Computed values

r2SCAN+rVV10 predicts that a slab of Pca2_1 Hf0.5Zr0.5O2(111) in contact on both sides with the (111) surface of short-circuited platinum electrodes (6 cation planes thick, ordered alloy, fcc Pt strained to fit the film, abrupt single-domain model, polarization counted from cubic fluorite, polarized from bottom to top, with one O vacancy just above cation plane 5 from the bottom (by its place in the cubic fluorite), on a site that is threefold in the bulk, one per 45 Å², neutral cell) (remark: not checked against measurements; an electrode reconstructed; the vacancy moved to another sort of site, and these values are for that one) has a distance from the emptied site to the nearest Zr (after relaxation) of 2.30 Å, a distance from the emptied site to the nearest Pt (after relaxation) of 2.47 Å, a distance from the emptied site to the nearest O (after relaxation) of 2.11 Å and a distance from the emptied site to the nearest Hf (after relaxation) of 2.11 Å.
r2SCAN+rVV10 gives polar o-phase (Pca21) ZrO2(001) with RuAl(110) top and bottom contacts shorted together (8 cation planes thick, CsCl-type RuAl strained to fit the film, abrupt single-domain model, polarization counted from cubic fluorite, polarized from bottom to top, with one O moved from the film's outermost layer into the electrode at the top interface, one per 80 Å², neutral cell) (remark: not checked against measurements) a distance from the emptied site to the nearest Zr (after relaxation) of 1.60 Å, a distance from the emptied site to the nearest Ru (after relaxation) of 2.40 Å, a distance from the emptied site to the nearest O (after relaxation) of 1.95 Å, a distance from the moved O to the nearest Ru (after relaxation) of 2.08 Å and a distance from the moved O to the nearest Al (after relaxation) of 1.85 Å.